With revTPSS, we obtain for TiSiO<sub>4</sub> [Cmmm] (at 5 GPa) an atomic volume of 9 Å3/atom. With DFT (PBEsol), we obtain for HgInSbS [Cm] a highest Γ-point phonon frequency of the simulation cell of 285.3 cm-1.